Simulation summary

La2Pd2Pt4Ga [C2] by DFT (PBEsol) => ΔE$_f$ -0.90 eV per atom
V$_4$Au$_2$CN [No. 164] by OFR2 (remark: doubtful: it includes the strain energy of another functional's geometry) => ΔE$_f$ -0.62 eV per atom
Ga$_4$Al$_2$N$_3$P$_3$ [No. 146] by HSE06 hybrid DFT (remark: doubtful: it includes the strain energy of another functional's geometry) => ΔE$_f$ -0.46 eV per atom
BaSrRhO3 [C2/m] by DFT (PBEsol) => ΔE$_f$ -2.10 eV per atom